Calculated properties

| formula | system | functional | remark | ⟨d⟩ of the stretching bonds [Å] |
|---|---|---|---|---|
| a-SiO₂ with 4.1 surface OH sites per nm² | band of the O-H stretch of OH bonded to Hf (the lower in wavenumber of 2 such; one mode per cell) at the reacting site after the step O-H* + O-Hf(OH)3* → (O)2Hf(OH)2* + H2O (earlier: HfCl4 binds at O-H and loses Cl as HCl, then H2O replaces the grafted group's Cl with OH, releasing HCl (three times)), 1.5 nm² cell | GGA-PBEsol | one small patch, and a learned potential made the glass; the product may have lower forms | 0.971 |
| β-phase Si₃N₄ (0001) surface with areal densities of 6.0 NH₂/nm² and 6.0 NH/nm² | band of the symmetric N-H stretch of weakly hydrogen-bonded NH2 bonded to Si (5 modes per cell) at the reacting site before the step Ru(dmbd)(CO)3 → Ru(dmbd)(CO)2* + CO (dmbd = 2,3-dimethylbutadiene), 1.5 nm² cell | rev-vdW-DF2 | - | 1.021 |